| Compound | Symmetry | System | Theory | Remark | Result |
|---|---|---|---|---|---|
| adsorbed SiH4 on tetragonal WSi2(112) (Si termination, 8.0 Cl/nm² preadsorbed) | - | slab area 1.24 × 10⁻¹⁴ cm² per cell | rev-vdW-DF2 | the surface itself rearranges; the layer rearranges into a lower form than its reference; may include a further rebuilding of the surface | total net Bader charge summed over the adsorbate atoms 0.01 e; change in surface work function after adsorption -0.01 eV; highest harmonic vibrational frequency of the adsorbate 2177 cm^-1 |
| clean monoclinic HfO2(001) surface | - | surface Hf atom (bonded to 4 O and 2 H; 0.9 Å below the adsorbate-free surface's top heavy atom) beside reacted SiH3(NiPr2) (split into C6H16NSi (on Hf and O) and H (on Hf)), adsorbed at a surface density of 0.95 × 10¹⁴ per cm² | r2SCAN+rVV10 | the surface is metastable, as it has a lower form; other products may be lower | shortest Hf-O bond distance 1.91 Å; maximum Hf–O bond length 2.11 Å; shortest Hf-H bond distance 1.98 Å; maximum Hf–H bond length 2.21 Å |
| diamond-cubic germanium | Fd-3m, no. 227 | (P_{Ge}–In_{Ge}) defect complex, at the measured lattice, charge 0, C3v symmetry, local vibrational mode: the 2nd highest of 2 | DFT (r2SCAN) | - | kinetic energy distribution (KED) fraction for the P atom in the defect 0.80; fraction of the mode's kinetic energy on one In atom 2.56 Å from the defect P atom 0.06; kinetic energy fraction of the mode localised on the largest contributor of the 3 Ge neighbours at 2.39 Å from the defect P 0.03; mode KE fraction on one Ge at 2.39 Å from defect P (2nd highest of 3 values) 0.03; mode KE fraction on one Ge at 2.39 Å from defect P (3rd highest of 3 values) 0.03; vibration angle of the defect's P atom from a ⟨111⟩ direction 0 ° |
| wurtzite zinc(II) oxide | P63mc, no. 186 | (S_{O}–Na_{Zn}) defect complex, charge +3, C1 but nearly Cs symmetry, local vibrational mode: the 4th highest of 6 found about its light atoms, mostly of atoms other than the defect's S, in a phonon gap | DFT (r2SCAN) | further local modes may be missing | fractional contribution to the mode kinetic energy from an O atom in the neighbourhood of the defect 0.48; KE(O)/KE(mode) for O at 1.63 Å from defect S (higher ratio of 2 such atoms) 0.17; KE(O)/KE(mode) for O at 1.63 Å from defect S (lower ratio of 2 such atoms) 0.14 |
| initially clean Al(111) with 10.9 O atoms added per nm² | - | recoil ejection of O from the surface, 0.83 nm² slab at 0 K, O launched along the outward normal from 0.02 Å below the top atom, 3 bonds to substrate Al | DFT (r2SCAN) | this method missed its lab check on differences between elements' cohesive energies | rigid dissociation energy for loss of neutral O (no atoms relaxed) 8.45 eV |
| 4-atom antimony cluster on the (111) surface of rhodium | - | lowest-energy structure found, unreacted with the surface | r2SCAN+rVV10 | this method missed its lab check; the program warned about an electronic state; the slab's magnetism may be an artefact | binding energy per atom relative to isolated adatoms (positive = bound) -0.04 eV; detachment energy of one atom to an isolated adatom -0.13 eV; cohesive energy per atom of the adsorbed cluster, including its bonding to the surface, vs. free atoms (positive = bound) 4.73 eV; splitting energy into 2-atom + 2-atom adsorbed clusters -0.16 eV |
| B substituting for Si at the coincidence interface of tetragonal MoSi2(110) with bcc Ta(110) | - | one solute atom per 1.06 nm², matched at 3:7 surface cells, rotated by 24.7°, Ta strained by 1.4% and -3.1% | DFT (r2SCAN) | this method missed its lab check; an idealized interface, with no sites tried inside the Ta; the conductor would break within itself first | Rice-Wang change in work of separation per solute atom, solute on the Ta fracture surface (negative if embrittling) -0.50 eV; areal change in interface separation energy caused by the solute, solute left on the Ta surface -0.08 J/m2 |
| amorphous multicomponent oxide with In, Ga and Zn cations in a mole ratio of 2:3:1 | - | O atom (bonded to 2 In and 1 Ga; 3.17 Å from the defect) at an O vacancy (charge +2; the missing O was bonded to 1 In and 2 Ga; nearest metals Ga at 2.2 Å, In at 2.2 Å, Ga at 2.8 Å, Zn at 3.0 Å and In at 3.1 Å) | HSE06 on r2SCAN geometries | such values missed their lab check; a learned potential made the glass | ¹⁷O quadrupole coupling constant (C_Q) 5.54 MHz |
| amorphous In-Zn-O with In:Zn = 1:5 | - | Zn atom (bonded to 4 O; 2.61 Å from the defect) at interstitial H (charge -1; as H on metal; nearest metals Zn at 1.7 Å, Zn at 1.7 Å, Zn at 2.6 Å, In at 2.6 Å and In at 3.3 Å) | LAK on r2SCAN geometries | such values missed their lab check; a learned potential made the glass; usually not the lowest form at this charge | ⁶⁷Zn quadrupolar coupling constant C_Q 18.9 MHz |
| single germanium vacancy near the boundary between SiO2 and (001) Si0.5Ge0.5 pseudomorphically strained to silicon | - | 6.4 Å from interface 1 into the Si0.5Ge0.5, site bonded to 2 Ge plus 2 Si, E_F at Si0.5Ge0.5 valence-band top, chemical potential from Ge | hybrid DFT (HSE06) | one site in one model; the defect moves or rebonds away from this site; not checked against measurements | defect formation energy E_f for q = -4 6.31 eV |
| amorphous In-Ga-O with In:Ga = 1:2 | - | O atom (bonded to 2 In and 1 Ga; 2.87 Å from the defect) at an O vacancy with two H 3.5 and 4.1 Å away (charge 0; as two H on metals; the missing O was bonded to 1 In and 2 Ga; the metals nearest to the vacant site are Ga at 2.0 Å, In at 2.0 Å, Ga at 2.3 Å, In at 3.0 Å and In at 3.5 Å) | DFT (r2SCAN) | such values missed their lab check; a learned potential made the glass | ¹⁷O quadrupole coupling constant (C_Q) 5.39 MHz; quadrupole asymmetry parameter η 0.71 |
| bare α-quartz SiO2(0001), closed by siloxane bridges | - | etch step (*O)3SiF + HF(g) + H2O(g) → (*O)2SiF2 + *OH + H2O(g) (HF breaking the Si-O back bond, with H2O as the proton's relay; once the site has reacted with 1 HF), 1.44 nm² cell | transition-state theory on HSE06-D3(BJ)//r2SCAN+rVV10 with a ωB97M-V cluster correction | r2SCAN+rVV10 missed its lab check on barriers; the products lie above the transition state | log10 of the elementary-step rate constant in s⁻¹ from the adsorbed state at T = 25 °C 0.7; log10 of the elementary-step rate constant in s⁻¹ from the adsorbed state at T = 250 °C 5.1; log10 of the elementary-step rate constant in s⁻¹ from the adsorbed state at T = 600 °C 7.5 |
| monoclinic ZrO2 | P21/c | Sr on Zr's site next to Ta on Zr's site, charge 0, spin 1/2, about C1 symmetry, nucleus: O with 1 O at 2.09 Å and 4 Zr at 2.22 to 2.47 Å, 2.09 Å from the atom with the most spin | PBEsol on HSE06 geometries | this charge is never the stable one | ¹⁷O hyperfine coupling (A_xx + A_yy + A_zz)/3 -58.5 MHz; anisotropic ¹⁷O hyperfine coupling constant b (A∥ = a + 2b) -63.6 MHz; oxygen-17 quadrupole coupling constant (QCC) -5.84 MHz; Voronoi spin population of the atom 0.407 electrons |
| amorphous In-Zn-O with In:Zn = 5:1 | - | O atom (bonded to 3 In at 2.00 to 2.21 Å), defect-free, melt-quenched sample 5 | r2SCAN with semicore states | such values missed their lab check; a learned potential made the glass | ¹⁷O quadrupole coupling constant (C_Q) 4.38 MHz |
| amorphous multicomponent oxide with In, Ga and Zn cations in a mole ratio of 10:1:1 | - | 60 In atoms, defect-free, melt-quenched sample 6 | r2SCAN with semicore states | such values missed their lab check, which had only other elements; a learned potential made the glass | mean absolute ¹¹⁵In quadrupolar coupling constant C_Q over all sites 228 MHz; site-averaged magnitude of the ¹¹⁵In NMR quadrupolar coupling C_Q (25 sites with 5 O in the first coordination shell) 232 MHz; site-averaged magnitude of the ¹¹⁵In NMR quadrupolar coupling C_Q (32 sites with 6 O in the first coordination shell) 221 MHz |
| c-silicon | - | (Pt_{Si}–C_{Si}) defect complex, spin magnetic moments of 0 and 1 μB in charge states 0 and -1, respectively | hybrid DFT (HSE06) | such barriers missed their lab check, and real ones can be far lower | Marcus-theory energy barrier to electron capture, initial charge 0 0.02 eV; activation barrier for capture of a hole at charge -1, Marcus model 1.61 eV |
| amorphous InGaZnO4 | - | O atom (neighbours In at 2.07 Å (which has 5 O), Zn at 2.08 Å (4 O), In at 2.12 Å (5 O); 2.0 Å from the defect) at an O vacancy with one H 3.5 Å away (charge -1; as H on metal; the missing O was bonded to 3 In and 1 Zn; the metals nearest to the vacant site are Zn at 1.5 Å, Zn at 1.7 Å, Zn at 1.8 Å, Zn at 2.4 Å and Zn at 3.2 Å) | LAK on r2SCAN geometries | such values missed their lab check; a learned potential made the glass; metals trap two of the electrons, and in HSE06 such forms are almost never as stable as charge +1; includes a lasting rearrangement of the glass; the sign means little, as η is near 1 | ¹⁷O quadrupole coupling constant (C_Q) -2.17 MHz; quadrupole asymmetry parameter η 0.83 |
| alpha-quartz germanium oxide | - | (Y_{Ge}–N_{O}) defect complex, charge +1, spin 1/2, about C1 symmetry, nucleus: N with 1 O at 1.33 Å, 1 Ge at 1.89 Å and 1 Y at 2.37 Å, part of the defect and with the most spin | r2SCAN on HSE06 geometries | a lower, rearranged state exists | Voronoi spin population of the atom 0.680 electrons |
| AlGaSb2 | P-4m2, no. 115 | Ir_{Ga} defect, ordered phase of the alloy, optimal growth conditions for incorporation, chemical potentials of -1.59 eV (Ir) and -0.41 eV (Ga) relative to their elemental references | r2SCAN+rVV10 with HSE06 band edges | a lower state may be missing; not checked against measurements | defect formation energy at the valence band maximum (q = +1) 3.02 eV; defect formation energy at the valence band maximum (q = 0) 3.46 eV; E_form (E_F at midgap) 3.46 eV |
| Zn2SnO4 (P4122) doped with H on 1.56% of the O sites (7.7×10²⁰ cm⁻³) | - | supercell with periodic neutral dopants, first shell 3 Zn and 1 Sn, lattice vectors of the undoped host (r2SCAN), local symmetry 1, scalar-relativistic (no SOC) | DFT (r2SCAN) | not checked against measurements | Fermi level relative to the conduction band minimum of the undoped host at the same electron concentration with a jellium background 0.969 eV |
| aqueous half-reaction [VOF(OH)(H2O)3] + H⁺ + e⁻ ⇌ [VF(OH)2(H2O)3] | - | - | r2SCAN-D4/SMD//B3LYP-D4 with no outer waters | the same calculation in ωB97M-V/SMD missed its lab check; the method's mean absolute error on like measurements is 0.26 V | standard potential E° vs. SHE 0.01 V |
| hydroxylated (1-102) surface of α-Al2O3, with terminal and bridging OH at 4.1 and 4.1 nm⁻² respectively | - | etch step *Al + *OH + HF(g) + NH3(g) → *Al-F + H2O(g) + NH3(g) (HF turning OH into H2O, with NH3 as the proton's relay), simulation box with 1.22 nm² in-plane area | rev-vdW-DF2//r2SCAN+rVV10 | not checked against measurements; a barrierless path may exist; a higher saddle may lie on the way; the saddle covers only a later part of the step; the saddle covers only part of the step | reverse activation energy relative to the adsorbed products 0.46 eV |
| Si3≡Si• dangling bond near the HfO2/Si(001) interface | - | 0.6 Å into the Si from interface 1, the upper (001) face of Si against HfO2, total charge 0, reaction: Si• + HCl → Si-Cl + H | RPBE | one path at one site in one model; the bonds that change differ from those named; the released atom ends up bonded, not free; more than one step, with one saddle converged; no saddle lies above both ends; not checked against measurements | forward reaction barrier 0.00 eV; reverse reaction barrier 1.21 eV |
| β-Ga2O3(010), hydroxylated, terminal OH 5.8 nm⁻², bridging OH 5.8 nm⁻² | - | reaction O-H* + O-Ga(NMe2)2* → (O)2Ga(NMe2)* + HNMe2 (later ligand exchange; following O-H* + Ga(NMe2)3 → O-Ga(NMe2)2* + HNMe2; the grafted Ga is bonded to one O and one OH of the surface), slab model with a 1.37 nm² lateral cell | r2SCAN+rVV10 | not checked against measurements | reaction energy to the separated products at the best site found 0.87 eV |
| V_O near the a-La2O3/a-SiO2 interface | - | depth 1.8 Å in a-La2O3 from interface 1, site with 4 La bonds, Fermi level at the a-La2O3 valence-band maximum, referenced to O2 molecules | hybrid DFT (HSE06) | one site in one model; a nearby site is lower; a lower state of another sort isn't counted; not checked against measurements | defect formation energy E_f for q = +1 2.21 eV |
| Ti-substituted 4H-SiC (P63mc, 6.25% of C atoms replaced, dopant density 3.0×10²¹ cm⁻³) | - | ordered array of neutral impurities on quasi-cubic (k) sites, 4 nearest-neighbor Si, pure host's r2SCAN lattice, local symmetry C_1h, spin-orbit coupling neglected | HSE06 on r2SCAN geometries | not checked against measurements; the structure may be peculiar to so small a cell | theoretical mean energy of the third-lowest Ti d level in the gap (above the valence band edge) 2.57 eV; theoretical bottom of the third-lowest Ti d level in the gap (above the valence band edge) 2.55 eV; theoretical top of the third-lowest Ti d level in the gap (above the valence band edge) 2.62 eV; filling of the third-lowest Ti d level in the gap 100 %; share on Ti of the third-lowest Ti d level in the gap 54 % |
| atomic F overlayer on CoSi2(110) with mixed Co/Si termination | - | 9.9 at./nm² of F | RPBE on rescaled rev-vdW-DF2 geometries | the same calculation in rev-vdW-DF2 missed its lab check on pure metals; the layer reconstructs the surface, and other reconstructions may be lower; metastable, as a structure with a displaced host atom lies lower | integral adsorption energy per F atom relative to gaseous HF − ½ H2, negative if exothermic -0.83 eV |
| amorphous Si36F8O68 representing fluorosilicate glass (SiOF) with 7 at.% F | - | reaction Si-O + HBr → Si-Br + H-O of one molecule with one Si-O bond, single bond of length 1.62 Å chosen for a low saddle-point energy, nearest neighbours 1 F and 3 O for the attacked Si and 2 Si for the leaving O, angle at the latter 133° | r2SCAN+rVV10 | this method missed its lab check on reaction energies; the glass is a bond-switching model | product-state energy with the free molecule plus empty glass as the zero of energy (negative = more stable) 0.15 eV |
| Sb (single atom) / free-standing pristine 1L 1T-ZrS2 | - | - | rev-vdW-DF2 on r2SCAN+rVV10 geometries | the same calculation in r2SCAN+rVV10 missed its lab check; may not be converged | binding strength at the deepest site, measured from the isolated atom (positive if bound) 0.77 eV |
| the reaction Zn(Me-amd)(C2H5)* → Zn(Me-amd)* + C2H5* on Ni(111) | - | Me-amd: N,N'-dimethylacetamidinate | optB88-vdW//rev-vdW-DF2 | the same calculation in rev-vdW-DF2 missed its lab check; only an estimate, as no saddle converged | energy barrier for the surface reaction from the adsorbed initial state 0.51 eV; energy of the activated complex relative to the reactant in the gas phase -2.09 eV |
| ZrO2:Be (Pca2₁, 3.12% cation-site substitution, 1.56% of O sites vacant for charge balance) | - | (001) film, -2% biaxial strain, Zr31BeO63 SQS cell, homogeneous polarization switching with polar and spacer layers interchanged | HSE06 on r2SCAN+rVV10 geometries | not checked against measurements | polarization reversal barrier 22.4 meV per formula unit |
| 2H-phase WSe2 (P63/mmc) with 4.17% Hf-for-W substitution (dopant concentration 6.7×10²⁰ cm⁻³) | - | layered crystal in bulk form, ordered neutral dopants, lattice vectors from the r2SCAN+rVV10-relaxed undoped crystal | r2SCAN+rVV10 | not checked against measurements; rough, as the carriers share unlike valleys | ⟨Δa/a⟩ expected on full cell relaxation 0.135 %; c-axis lattice strain upon cell relaxation -0.727 %; strain normal to the c axis if the cell were allowed to relax 0.567 %; relative change in lattice parameter per unit dopant concentration 2.02 Å^3; theoretical bandgap variation arising from impurity-induced lattice strain alone -0.040 eV |